Calculated properties

Within r²SCAN, tetragonal Pd2PtAg9 (#123) is found to have a wavelength of the dip in R(λ) of 440 nm and a reflectivity at the dip of 46 %. Within r²SCAN, tetragonal Sr2MgAg3Ge4 (#115) is found to have a wavelength of the dip in R(λ) of 490 nm and a reflectivity at the dip of 35 %.